Simulation summary

crystal & space group & functional & volume [A^3/atom] \\
\hline
Ag1 W4 & I4/m, No. 87 & HISS & 16.0 \\
Co1 Ni6 Pt1 & Pmm2, No. 25 & MACE-MPA-0 (machine-learned potential) & 11.6 \\